{"formula": "cubic-derived (Fm-3m) HfO2 (111) film with 5 layers of metal ions and vacuum on both sides", "case": "surface loading of 2 H2O for every 44 Å² of each face", "xc": "PBEsol on r²SCAN+rVV10 geometries", "remark": "not checked against measurements", "bulk energy of the parent phase with respect to monoclinic P21/c bulk [meV per cation]": 203.4}